First-principles data

Compound, Space group, Theory, Result
Tl2TcClF5, I4mm, DFT (r2SCAN), shortest Tc–F distance 1.93 Å; shortest Tc–Cl distance 2.35 Å; shortest Tl–F distance 3.12 Å
NbTiZn4, "Pmmm, no. 47", DFT (r2SCAN), shortest Zn–Zn bond length 2.42 Å; shortest Ti–Zn distance 2.84 Å; shortest Nb–Zn distance 2.85 Å
Ag2Sr3, "R-3, no. 148", DFT (r2SCAN), shortest Ag–Ag bond length 2.92 Å; shortest Sr–Ag distance 3.26 Å
Ni5RuPt4, P4/mmm, DFT (r2SCAN), shortest Ni–Ru distance 2.54 Å; shortest Ni–Pt distance 2.62 Å
C12H20N4O12P4, "P-1, no. 2", r2SCAN+rVV10, shortest H–N distance 1.04 Å; shortest C–H distance 1.08 Å; shortest C–C bond length 1.38 Å; shortest P–O distance 1.48 Å
AcCsF6Mg, "Imma, no. 74", DFT (r2SCAN), shortest Mg–F distance 1.98 Å; shortest Ac–F distance 2.44 Å; shortest Cs–F distance 3.02 Å
Al2C2NbZr3, "P3m1, no. 156", DFT (r2SCAN), shortest Nb–C distance 2.22 Å; shortest Zr–C distance 2.27 Å; shortest Nb–Al distance 2.90 Å; shortest Zr–Al distance 3.03 Å
K5P3Si, "Pnma, no. 62", r2SCAN+rVV10, shortest Si–P distance 2.18 Å; shortest K–P distance 3.24 Å
NaPuSeTe, "R3m, no. 160", r2SCAN+rVV10, shortest Pu–Se distance 2.94 Å; shortest Na–Se distance 3.09 Å; shortest Pu–Te distance 3.13 Å
SZnZr3, "Cmcm, no. 63", DFT (r2SCAN), shortest Zr–S distance 2.47 Å; shortest Zr–Zn distance 2.76 Å
C2La6NS3, "C2/m, no. 12", DFT (r2SCAN), shortest La–N distance 2.70 Å; shortest La–C distance 2.72 Å; shortest La–S distance 2.99 Å
Bi4O5F2, P-1, DFT (r2SCAN), shortest Bi–O distance 2.08 Å; shortest Bi–F distance 2.28 Å
C6H14Cl3N2NaO8, "P-1, no. 2", r2SCAN+rVV10, shortest O–H distance 0.97 Å; shortest N–H distance 1.02 Å; shortest C–O distance 1.26 Å; shortest C–N distance 1.32 Å; shortest C–C bond length 1.37 Å; shortest C–Cl distance 1.71 Å
As2Hf3, "Pnma, no. 62", DFT (r2SCAN), shortest Hf–As distance 2.67 Å
S6Sn3Tl2, "C2/m, no. 12", r2SCAN+rVV10, shortest Sn–S distance 2.58 Å; shortest Tl–S distance 3.13 Å
Ba2CdNpS5, "Cmc2_1, no. 36", r2SCAN+rVV10, shortest Cd–S distance 2.44 Å; shortest Np–S distance 2.63 Å; shortest Ba–S distance 3.08 Å